| crystal | space group | system | functional | remark | result |
|---|---|---|---|---|---|
| gaseous InCl2(PH3) | - | name: dichloro(phosphine)indium | r²SCAN-D4//ωB97X-D3(BJ) | not checked against measurements | vertical ionization energy 8.10 eV; adiabatic ionization energy 7.09 eV; vertical electron affinity 1.99 eV; adiabatic electron affinity 2.87 eV; anion vertical detachment energy 3.49 eV |
| a-InGaZnO (In:Ga:Zn = 2:2:1) | - | O atom (bonded to 1 In, 1 Ga and 1 Zn; 3.95 Å from the defect) at interstitial H (charge -1; as H on metal; nearest metals Ga at 1.8 Å, In at 1.9 Å, Ga at 2.8 Å, In at 3.1 Å and In at 3.3 Å) | DFT (r2SCAN) | such values missed their lab check; a learned potential made the glass; usually not the lowest form at this charge | quadrupole coupling C_Q of ¹⁷O 4.22 MHz; field-gradient asymmetry η 0.62 |
| gas-phase reaction SiCl(CH3)3 + SiH3NHSiH3 → Si(CH3)3(N(SiH3)2) + HCl | - | second reactant: a molecular model of an imide bridge; surface modeled: silicon nitride | PBE0-D3(BJ)//ωB97X-D3(BJ) | not checked against measurements | reaction enthalpy at 298 K 38.0 kJ/mol |
| bare W(110) | - | reaction C4H10N* → C4H9N + H* at a full inhibitor layer of butylamine (bound by BuNH2 → C4H10N* + ½ H2; 6.1 per nm²), 1.48 nm² cell | r²SCAN+rVV10 | - | Bader charge of the reacting C atom at the transition state 0.18 e; Bader charge of the reacting N atom at the transition state -1.26 e; Bader charge of the reacting H atom at the transition state -0.21 e |
| the reaction Ni(CH2CHCH2)Cp(g) + SiH4(g) → NiSi(s) + 8/5 CpH(g) + 11/5 H2(g) | - | - | CCSD(T) with measured sublimation enthalpies and rev-vdW-DF2's formation energy of the solid | - | reaction enthalpy at 298 K -1.14 eV |
| CH3CHCH2* dissociation to CH2CHCH2* + H* on the NiAl(110) surface exposing both Al and Ni | - | - | harmonic transition-state theory on RPBE//rev-vdW-DF2 | - | log10 of the backward rate constant in s⁻¹ (300 °C, per site at unit coverages) 7.0; log10 of the reaction probability per collision from the gas (300 °C) -16.1 |
| unsupported 3-cation-layer slab model of the rutile (P42/mnm) SnO2 (001) surface | - | nothing adsorbed on either face | r²SCAN+rVV10 | not checked against measurements; the k-mesh can miss a band edge | ionisation energy (mean of both faces) 6.48 eV; electron affinity (mean of both faces) 5.51 eV; calculated band gap (counting any surface states) 0.97 eV |
| gas-phase reaction TeHCl → TeH + Cl | - | - | r²SCAN-D4//PBE0-D3(BJ) | spin-orbit coupling is treated only roughly | bond dissociation enthalpy at 298 K 246.2 kJ/mol |
| gas-phase DEA reaction SOF4 + e⁻ → SF4 + O⁻ | - | - | ωB97M-V//ωB97X-D3(BJ) | not checked against measurements | thermochemical threshold energy at 0 K 2.12 eV |
| bare copper(111) | - | reaction [C6H5S]* + Ru(tmm)(CO)3 → [C6H5S]Ru(tmm)(CO)2* + CO (Ru(tmm)(CO)3 = tricarbonyl(trimethylenemethane)ruthenium) at a full inhibitor layer of benzenethiol (bound by PhSH → C6H5S* + ½ H2; 5.4 per nm²), less one molecule per cell,, 1.48 nm² surface unit cell, gas-phase pressure of 10 Pa | transition-state theory on rev-vdW-DF2//r²SCAN+rVV10 | not checked against measurements; a lower path may exist; from a constrained structure, not a true saddle; with estimated vibrations | log10 of the rate constant of the reaction from the adsorbed state in s⁻¹ (250 °C) -32.0 |
| alpha-aluminum oxide | - | pair made of hydrogen in an interstitial position and an aluminum vacancy, charge -2, C1 symmetry, local vibrational mode: the highest of 3, mainly a stretch of O-H | PBEsol at r²SCAN's lattice | - | harmonic wavenumber 3166 cm-1 |
| NF3 over fluorinated rutile TiO2(110) bearing F at 5.2 nm⁻² in terminal and 5.2 nm⁻² in bridging sites | - | 0.87 intact molecules per nm² | r²SCAN+rVV10 | the surface is metastable, as it has a lower form | deformation energy of the surface 0.00 eV; deformation energy of the adsorbate 0.00 eV; interaction energy of the deformed adsorbate and surface -0.22 eV; nonlocal dispersion term of the adsorption energy -0.15 eV; zero-point energy change on adsorption 0.01 eV; highest harmonic wavenumber of the adsorbate 1043 cm-1 |
| zincblende gallium antimonide | F-43m | molybdenum in an interstitial position | hybrid DFT (HSE06) | a lower state may be missing; a charge may not be stable; this method missed its lab check | highest stable charge 2 e |
| HfO2 with the monoclinic P21/c structure and dual cation substitution by In (6.25%) and Nb (6.25%) | - | stress-free, Hf28In2Nb2O64 SQS supercell, one configuration | r²SCAN+rVV10 | not checked against measurements | shortest edge of the pseudocubic cell 5.087 Å; middle edge of the pseudocubic cell 5.182 Å; longest edge of the pseudocubic cell 5.258 Å |
| reactant-side complex (gas-phase ligand exchange, GaF3 + SiH2Cl2 → GaHF2 + SiHCl2F) | - | singlet state | ωB97M-V//ωB97X-D3(BJ) | not checked against measurements | enthalpy at 298 K relative to the separated reactants -56.2 kJ/mol |
| β-silicon nitride | - | carbon substitutional on silicon, lowest-energy configuration for each charge state | DFT (r2SCAN) | not checked against measurements | transition level above valence band (0/-2) 3.59 eV; pressure coefficient of the transition level's height above the valence band (0/-2) 30 meV/GPa; pressure coefficient of the transition level's depth below the conduction band (0/-2) -15 meV/GPa |
| first transition state for Si–O bond cleavage in Si(OH)2F-OSi(OH)3 (SiO2 cluster model) by H3PO4 in water | - | 3 further explicit waters, etchant at 1 mol/L, associative path; at this point: Si-O forms | B3LYP-D4/C-PCM | - | Si-O distance (bond to the leaving group) 1.615 Å; magnitude of the imaginary frequency 162 cm-1; Si-O distance (forming bond) 2.293 Å; angle between the forming bond and the bond to the leaving group 82 degrees |
| freestanding (110)-oriented tetragonal HfO2 (P42/nmc) thin film with a thickness of 6 cation layers | - | indexing cell 3.6 Å × 3.6 Å × 5.2 Å, HCl uptake of 2 per 26 Å² per side | PBEsol on r²SCAN+rVV10 geometries | not checked against measurements | energy of the crystal that it was cut from relative to the bulk monoclinic (P21/c) phase 134.8 meV per cation |
| pre-reactive complex for HfI4 + B(OH)(OSiH3)2 → Hf(OB(OSiH3)2)I3 + HI (gas phase) | - | singlet; second reactant: a molecular model of boron's hydroxyl; surface modeled: silica | ωB97X-D3(BJ) | - | Hf-I distance (bond that the reaction breaks) 2.80 Å; Hf-I Mayer bond order (bond that the reaction breaks) 1.01; H-O distance (bond that the reaction breaks) 0.97 Å; H-O Mayer bond order (bond that the reaction breaks) 0.88; Hf-O distance (bond that the reaction forms) 2.36 Å; Hf-O Mayer bond order (bond that the reaction forms) 0.28 |
| gaseous GeH3I | - | name: iodogermane | ωB97M-V without VV10//ωB97X-D3(BJ) | not checked against measurements | mean static electronic polarizability 10.1 Å³ |
| gas-phase reaction Ti(NMe2)3(OtBu) → Ti(NMe2)2(OtBu) + NMe2 | - | - | PBE0-D3(BJ) | not checked against measurements | bond dissociation enthalpy at 298 K 308.4 kJ/mol; reaction entropy at 298 K and 1 bar 199 J/(mol K) |
| clean (111) surface of rhodium | - | surface Rh atom (bonded to H and 9 Rh; level with the adsorbate-free surface's top heavy atom; one of 3 alike) beside reacted HCl (split into Cl (on Rh) and H (on Rh)), surface concentration Γ = 1.01 nm⁻² | r²SCAN on r²SCAN+rVV10 geometries | other products may be lower | Bader charge of Rh (ground state) 0.00 e; Bader charge of Rh (with the core hole, counting its charge) -0.12 e; range of the initial-state Rh 3d5/2 shifts over the like atoms (highest less lowest) 0.11 eV |
| neutral K atom interacting with a neutral Ba atom in vacuum | - | different orbitals for different spins, lowest state found | scalar-relativistic r²SCAN | - | net number of unpaired spins (0.8 Å apart) 1; net number of unpaired spins (0.9 Å apart) 1; net number of unpaired spins (1 Å apart) 3; net number of unpaired spins (1.1 Å apart) 5; net number of unpaired spins (1.2 Å apart) 3; net number of unpaired spins (1.3 Å apart) 3 |
| HfZrO4 | Pc | Pt on Hf's site, polar orthorhombic phase, Hf and Zr in alternate (001) planes, charge 0 | DFT (r2SCAN) | such values missed their lab check | initial-state O 1s binding-energy shift from the perfect crystal (one atom 2.0 Å from the defect's centre, the 3rd highest in value of 3 sorts there) 0.72 eV; initial-state O 1s binding-energy shift from the perfect crystal (one atom 2.0 Å from the defect's centre, the 2nd highest in value of 3 sorts there) 0.81 eV; initial-state O 1s binding-energy shift from the perfect crystal (one atom 2.0 Å from the defect's centre, the highest in value of 3 sorts there) 0.91 eV; initial-state O 1s binding-energy shift from the perfect crystal (one atom 2.1 Å from the defect's centre, the lower in value of 2 sorts there) 0.33 eV; initial-state O 1s binding-energy shift from the perfect crystal (mean over 2 atoms 2.1 Å from the defect's centre, the higher in value of 2 sorts there) 0.41 eV; initial-state O 1s binding-energy shift from the perfect crystal (one atom 2.9 Å from the defect's centre) -0.59 eV |